1. AuInSn in F-43m, (110) surface, 4.7 Å film: LDA E_surf 0.86 J m⁻²
2. Ba3Lu2O6 in No. 139, (101) surface plane, film thickness 8.4 Å: WC valence band maximum below the vacuum level 3.83 eV